We ran PBEsol on the band of the symmetric Si-O stretch of O bonded to two Si (mixed with the motion of the slab's own bonds; skeletal bend at Si bonded to C and three O; one mode per cell) at the reacting site after the step O-H* + SiPh(OMe)3 → O-SiPh(OMe)2* + MeOH on α-cristobalite SiO2(101) with 4.9 single silanols per nm² (1.6 nm² cell) (remark: not checked against measurements; the product may have lower forms; less sure, as it couples to atoms that were held; rough, from few k-points) and found that its infrared intensity (per cell, summed over both in-plane directions) is 100 km/mol. When the band of the rock of CH3 bonded to Si (mixed with the antisymmetric Si-C stretch of CH3 bonded to Si; the 2nd highest in wavenumber of 3 such; 2 modes per cell) at the reacting site after the step SiMe3Cl → SiMe3* + Cl* on clean silicon (100) surface with p(2×2) dimer buckling (cell area 1.2 nm²) is calculated with r2SCAN+rVV10 (remark: not checked against measurements; this method's intensities are noisy on Si and Ge, and weak ones by twofold or more; the product may have lower forms), the infrared intensity (per cell, field normal to the surface) is 0.6 km/mol.